First-principles data

Ir3AlBi2 (P-62m) | DFT (r2SCAN) | formation energy 0.13 eV atom⁻¹
Zn4H2SCl4 (I-4) | hybrid DFT (HSE06) | formation energy -0.84 eV atom⁻¹